With transition-state theory on optB88-vdW//r2SCAN+rVV10 (no better than guessing on published processes), we obtain for the initial uptake of methoxo(methyl)bis(methylcyclopentadienyl)hafnium after the inhibitor trimethoxy(propyl)silane (100 Pa; a layer with a one-molecule gap in each cell wherever it stays) on pristine W(110) compared with an amorphous Si3N4 surface carrying 4.3 NH2 and 4.3 NH groups per nm² (partial pressure of the precursor: 10 Pa) (remark: r2SCAN+rVV10 missed its lab check on sticking probabilities; first steps on ideal surfaces, not a film's selectivity; one patch of a glass that a learned potential made; the limits are for a further step that takes 1 s or no time; the slab has a lower form; this approach missed its lab check on selectivity) a log10 uptake-rate ratio, W(110) over Si3N4, at 150 °C (lower bound) of 2.1 and an upper bound for the uptake rate on W(110) relative to that on Si3N4, as log10, at 150 °C of 6.7.